Ta(NtBu)(NEt2)3 adsorbed on Ge(100)-(2×1), with one Cl on each dimer atom, coverage 0.39 per nm², intact
functional: r2SCAN+rVV10
remark: the gap nearly closes, so it's sensitive to the cell and method
net QTAIM charge of the adsorbate: 0.14 e
change in vacuum level on adsorption: -0.12 eV

SiCl4 on GaN(0001) with the top Ga atoms 75% OH- and 25% H2O-covered, coverage 0.95 per nm², intact
functional: r2SCAN+rVV10
remark: partly dissociated, with a bond stretched by over 18%; the slab has an unscreened polarization field; the surface is metastable, as it has a lower form; at best metastable, as a reacted form is lower in r2SCAN+rVV10; a bond of the surface opens
net QTAIM charge of the adsorbate: 0.10 e
change in vacuum level on adsorption: 1.14 eV

Ru(PF3)3 adsorbed on Al-terminated RuAl(100)
functional: rev-vdW-DF2
remark: some starts fell apart, so it may be short-lived
net atoms-in-molecules (AIM) charge of the adsorbate: -1.89 e
adsorbate-induced work function change, one adsorbate per 1.61 nm²: 1.15 eV
largest harmonic frequency of the adsorbed species: 844 cm^-1

acetylacetone (enol) adsorbed on amorphous Si2N2O with 1.7 NH2, 3.4 OH and 3.4 NH per nm², coverage 0.85 per nm², intact
functional: r2SCAN+rVV10
remark: one small patch, and a learned potential made the glass; the surface is metastable, as it has a lower form
net QTAIM charge of the adsorbate: 0.02 e
change in vacuum level on adsorption: -0.54 eV

adsorbed SiH4 on Ru(0001) with preadsorbed O at 7.9 atoms/nm², 1.02 nm² cell
functional: rev-vdW-DF2
remark: it may split as it lands
net atoms-in-molecules (AIM) charge of the adsorbate: 0.20 e
work-function difference between the surface with and without the adsorbate: -0.43 eV
largest harmonic frequency of the adsorbed species: 2185 cm^-1

Y(MeCp)3 adsorbed on hydroxylated α-Al2O3(0001), with 15.3 bridging OH per nm², coverage 0.73 per nm², intact
functional: r2SCAN+rVV10
net QTAIM charge of the adsorbate: 0.00 e
change in vacuum level on adsorption: 0.02 eV

GaMe3/Ir(111) (bare surface), coverage 0.98 per nm², intact
functional: r2SCAN+rVV10
remark: at best metastable, as a reacted form is lower in r2SCAN+rVV10
net QTAIM charge of the adsorbate: 0.16 e
ΔΦ_ads: -1.08 eV

Cp adsorbed on Ru/Si-terminated CsCl-type RuSi(110)
functional: rev-vdW-DF2
net atoms-in-molecules (AIM) charge of the adsorbate: -0.69 e
adsorbate-induced work function change, one adsorbate per 0.97 nm²: -0.82 eV
largest harmonic frequency of the adsorbed species: 3120 cm^-1

OH on the mixed aluminum/rhodium-terminated RhAl (110) surface
functional: rev-vdW-DF2
net atoms-in-molecules (AIM) charge of the adsorbate: -0.85 e
adsorbate-induced work function change, one adsorbate per 1.01 nm²: -0.51 eV
largest harmonic frequency of the adsorbed species: 3580 cm^-1

SiH2(NEt2)2 adsorbed on hydroxylated hexagonal La2O3(0001), with 10.0 OH per nm², coverage 0.83 per nm², intact
functional: r2SCAN+rVV10
remark: one of several forms of this termination; the surface is metastable, as it has a lower form; a bond of the surface opens
net QTAIM charge of the adsorbate: 0.07 e
change in vacuum level on adsorption: 0.72 eV

MeOH adsorbed on bare monoclinic HfO2(-111), coverage 0.76 per nm², intact
functional: r2SCAN+rVV10
net QTAIM charge of the adsorbate: -0.01 e
change in vacuum level on adsorption: -0.36 eV

Rh(CH2CHCH2)2* on Rh(211)
functional: rev-vdW-DF2
net atoms-in-molecules (AIM) charge of the adsorbate: -0.18 e
adsorbate-induced work function change, one adsorbate per 1.07 nm²: -0.83 eV
largest harmonic frequency of the adsorbed species: 3072 cm^-1

SiHBr2 adsorbed on Si-terminated hexagonal MoSi2(10-11)
functional: rev-vdW-DF2
remark: the surface itself rearranges; some starts fell apart, so it may be short-lived
net atoms-in-molecules (AIM) charge of the adsorbate: -0.45 e
adsorbate-induced work function change, one adsorbate per 1.07 nm²: -0.11 eV
largest harmonic frequency of the adsorbed species: 1271 cm^-1

Ti(HI)(NH) on the mixed nitrogen/titanium-terminated TiN (100) surface
functional: rev-vdW-DF2
net atoms-in-molecules (AIM) charge of the adsorbate: -0.06 e
adsorbate-induced work function change, one adsorbate per 1.07 nm²: 0.34 eV
largest harmonic frequency of the adsorbed species: 3425 cm^-1

MeNH2 adsorbed on bare C54-TiSi2(001), coverage 0.64 per nm², intact
functional: r2SCAN+rVV10
remark: the thin slab distorts; the surface is metastable, as it has a lower form
net QTAIM charge of the adsorbate: 0.02 e
ΔΦ_ads: -0.52 eV

CCHCHCO adsorbed on Ni(111)
functional: rev-vdW-DF2
net atoms-in-molecules (AIM) charge of the adsorbate: -0.84 e
adsorbate-induced work function change, one adsorbate per 0.85 nm²: -0.54 eV
largest harmonic frequency of the adsorbed species: 3057 cm^-1

Ti(NMe2)4 adsorbed on bare bixbyite Y2O3(111), coverage 0.52 per nm², intact
functional: r2SCAN+rVV10
net QTAIM charge of the adsorbate: -0.23 e
change in vacuum level on adsorption: -0.27 eV

COH adsorbed on Si-terminated Mo3Si(110)
functional: rev-vdW-DF2
net atoms-in-molecules (AIM) charge of the adsorbate: -0.80 e
adsorbate-induced work function change, one adsorbate per 1.35 nm²: -0.12 eV
largest harmonic frequency of the adsorbed species: 3558 cm^-1

SiH4 on the bare InP(110) surface, coverage 0.68 per nm², intact
functional: r2SCAN+rVV10
net QTAIM charge of the adsorbate: 0.00 e
change in vacuum level on adsorption: -0.19 eV

GaMe3 adsorbed on bare rutile TiO2(110), coverage 0.87 per nm², intact
functional: r2SCAN+rVV10
remark: at best metastable, as a reacted form is lower in r2SCAN+rVV10
net QTAIM charge of the adsorbate: 0.09 e
change in vacuum level on adsorption: -0.28 eV

Al(CH3)* on Co(0001)
functional: rev-vdW-DF2
net atoms-in-molecules (AIM) charge of the adsorbate: 0.98 e
adsorbate-induced work function change, one adsorbate per 0.85 nm²: -0.45 eV
largest harmonic frequency of the adsorbed species: 3020 cm^-1

GeCl4 adsorbed on amorphous SiO2 with 4.1 OH per nm², coverage 0.69 per nm², intact
functional: r2SCAN+rVV10
remark: one small patch, and a learned potential made the glass; the surface is metastable, as it has a lower form
net QTAIM charge of the adsorbate: 0.03 e
change in vacuum level on adsorption: -0.04 eV

SiMe3(NHSiMe3) adsorbed on bare AlN(10-10), coverage 0.59 per nm², intact
functional: r2SCAN+rVV10
remark: at best metastable, as a reacted form is lower in r2SCAN+rVV10
net QTAIM charge of the adsorbate: -0.17 e
change in vacuum level on adsorption: -1.03 eV

(CH3)3CNH2 on the (110) surface of molybdenum precovered with 3.6 PF3 species per nm², 1.12 nm² cell
functional: rev-vdW-DF2
net atoms-in-molecules (AIM) charge of the adsorbate: 0.14 e
work-function difference between the surface with and without the adsorbate: -0.63 eV
largest harmonic frequency of the adsorbed species: 3369 cm^-1